DFT results

The reaction [C5H7O2]* + Mo(PhEt)2 → [C5H7O2]Mo(PhEt)* + PhEt (Mo(PhEt)2 = bis(ethylbenzene)molybdenum) at a full inhibitor layer of acetylacetone (enol) (bound by Hacac → C5H7O2* + ½ H2; 3.3 per nm²) on bare Mo(110) (1.54 nm² cell) was studied in r2SCAN+rVV10 (remark: not checked against measurements), where its overall energy change of reaction from isolated reactants to isolated products equals 1.63 eV.

Within optB88-vdW//rev-vdW-DF2, the reaction CH3C(C)C(CH3)CHO* → CH3C(C)C(CH3)CO* + H* on Ru(10-15) (remark: not checked against measurements) is found to have a reaction energy with each species adsorbed separately of -0.40 eV.